Simulation summary

Task: estimate the optB88-vdW on rev-vdW-DF2 geometries result for an ordered monolayer of the carboxylic acid C7H6O2 (R-COOH → RCOO* + ½ H2, R = phenyl) on pristine W(110) (coverage 3.54 molecules nm⁻², 1 per surface cell) (remark: this kind of calculation missed its lab check; such changes were mostly too negative; noisy by about 0.05 eV; a carboxylate has bent over, and binds through its carbon too).
Answer: change in work function on coating -0.61 eV

Task: estimate the rev-vdW-DF2 result for an ordered monolayer of the thiol C6H5F9S (R-SH → RS* + ½ H2, R = 1H,1H,2H,2H-perfluorohexyl) on pristine Mo(110) (coverage 2.38 molecules nm⁻², 1 per surface cell) (remark: this kind of calculation missed its lab check; such changes were mostly too negative).
Answer: change in work function on coating -0.79 eV

Q: What does r²SCAN+rVV10 on rev-vdW-DF2 geometries give for an ordered monolayer of the sulfonic acid C8H18O3S (R-SO3H → RSO3* + ½ H2, R = octyl) on pristine Co(0001) (coverage 3.81 molecules nm⁻², 1 per surface cell) (remark: this kind of calculation missed its lab check; such changes were mostly too negative)?
A: The change in work function on coating is -0.59 eV.

Q: What does rev-vdW-DF2 give for an ordered monolayer of the thiol C10H5F17S (R-SH → RS* + ½ H2, R = 1H,1H,2H,2H-perfluorodecyl) on pristine Ag(111) (coverage 2.32 molecules nm⁻², 1 per surface cell) (remark: this kind of calculation missed its lab check; without the metal adatoms that real thiolates bind; such changes were mostly too negative)?
A: The change in work function on coating is 0.27 eV.

Task: estimate the rev-vdW-DF2 result for an ordered monolayer of the thiol C12H26S (R-SH → RS* + H*, R = dodecyl, H* on a surface anion) on pristine (111) face of Cu₂O (coverage 3.23 molecules nm⁻², 1 per surface cell) (remark: this kind of calculation missed its lab check; such changes were mostly too negative; a non-stoichiometric surface may be more stable; includes a rearrangement of the surface).
Answer: change in work function on coating (the step in the vacuum level, with no band bending) -1.36 eV

Q: What does optB88-vdW on rev-vdW-DF2 geometries give for an ordered monolayer of the amine C8H19N (R-NH2 → RNH2*, R = octyl) on pristine Cu(100) (coverage 3.94 molecules nm⁻², 1 per surface cell) (remark: this kind of calculation missed its lab check; such changes were mostly too negative; noisy by about 0.05 eV)?
A: The change in work function on coating is -2.26 eV.

Q: What does r²SCAN+rVV10 on rev-vdW-DF2 geometries give for an ordered monolayer of the amine C10H6F17N (R-NH2 → RNH2*, R = 1H,1H,2H,2H-perfluorodecyl) on clean (001) surface of monoclinic HfO₂ (coverage 2.53 molecules nm⁻², 2 per surface cell) (remark: this kind of calculation missed its lab check; such changes were mostly too negative; includes a rearrangement of the surface)?
A: The change in work function on coating (the step in the vacuum level, with no band bending) is -0.76 eV.

Task: estimate the rev-vdW-DF2 result for an ordered monolayer of the thiol C8H18S (R-SH → RS* + ½ H2, R = octyl) on pristine Ru(0001) (coverage 3.97 molecules nm⁻², 1 per surface cell) (remark: this kind of calculation missed its lab check; such changes were mostly too negative).
Answer: change in work function on coating -2.16 eV

Task: estimate the optB88-vdW on rev-vdW-DF2 geometries result for an ordered monolayer of the phosphonic acid C10H6F17O3P (R-PO(OH)2 → RPO3H* + ½ H2, R = 1H,1H,2H,2H-perfluorodecyl) on pristine Ta(110) (coverage 3.72 molecules nm⁻², 2 per surface cell) (remark: this kind of calculation missed its lab check; such changes were mostly too negative; noisy by about 0.05 eV).
Answer: change in work function on coating -1.62 eV

Task: estimate the r²SCAN+rVV10 on rev-vdW-DF2 geometries result for an ordered monolayer of the phosphonic acid C10H6F17O3P (R-PO(OH)2 → RPO3* + H2, R = 1H,1H,2H,2H-perfluorodecyl) on pristine (100) face of TiN (coverage 2.8 molecules nm⁻², 1 per surface cell) (remark: this kind of calculation missed its lab check; such changes were mostly too negative).
Answer: change in work function on coating 2.55 eV

Q: What does BEEF-vdW on rev-vdW-DF2 geometries give for an ordered monolayer of the thiol C18H38S (R-SH → RS* + ½ H2, R = octadecyl) on bare Rh(111) (4.02 molecules per nm², 1 per cell) (remark: this kind of calculation missed its lab check; such changes were mostly too negative)?
A: The change in work function on coating is -1.44 eV.

Task: estimate the BEEF-vdW on rev-vdW-DF2 geometries result for an ordered monolayer of the amine C18H39N (R-NH2 → RNH2*, R = octadecyl) on clean (1̄11) surface of monoclinic ZrO₂ (coverage 2.25 molecules nm⁻², 1 per surface cell) (remark: this kind of calculation missed its lab check; such changes were mostly too negative).
Answer: change in work function on coating (the step in the vacuum level, with no band bending) -1.36 eV

Task: estimate the BEEF-vdW on rev-vdW-DF2 geometries result for an ordered monolayer of the carboxylic acid C13H23F3O2 (R-COOH → RCOO* + H*, R = 12,12,12-trifluorododecyl, H* on a surface anion) on clean α-Al₂O₃(0001) surface (coverage 2.56 molecules nm⁻², 1 per surface cell) (remark: this kind of calculation missed its lab check; such changes were mostly too negative).
Answer: change in work function on coating (the step in the vacuum level, with no band bending) -0.96 eV

Task: estimate the BEEF-vdW on rev-vdW-DF2 geometries result for an ordered monolayer of the thiol C18H38S (R-SH → RS* + H*, R = octadecyl, H* on a surface anion) on bare AlN(10-10) (4.32 molecules per nm², 2 per cell) (remark: this kind of calculation missed its lab check; such changes were mostly too negative).
Answer: change in work function on coating (the step in the vacuum level, with no band bending) -0.37 eV

Task: estimate the rev-vdW-DF2 result for an ordered monolayer of the thiol C18H38S (R-SH → RS* + ½ H2, R = octadecyl) on pristine Au(111) (coverage 5.49 molecules nm⁻², 2 per surface cell) (remark: this kind of calculation missed its lab check; without the metal adatoms that real thiolates bind; such changes were mostly too negative; without the herringbone reconstruction).
Answer: change in work function on coating -1.65 eV

Task: estimate the r²SCAN+rVV10 on rev-vdW-DF2 geometries result for an ordered monolayer of the carboxylic acid C13H10O2 (R-COOH → RCOO* + H*, R = biphenyl-4-yl, H* on a surface anion) on clean (001) surface of monoclinic WO₃ (coverage 3.69 molecules nm⁻², 2 per surface cell) (remark: this kind of calculation missed its lab check; such changes were mostly too negative; protons moved, so the layer isn't quite the equation's product).
Answer: change in work function on coating (the step in the vacuum level, with no band bending) -2.34 eV